Ag in place of one Ti atom 1.0 Å below the Si-terminated C54-TiSi2(111) surface, axes a < b < c by rev-vdW-DF2 (remark: the clean surface is partly reconstructed) -> height of Ag above the clean surface's top atoms -0.87 Å, displacement of Ag from the lattice site 0.19 Å, distance from Ag to the nearest Si 2.54 Å, distance from Ag to the nearest Ti 3.09 Å, Bader charge of Ag -0.33 e, largest displacement of a host atom 0.39 Å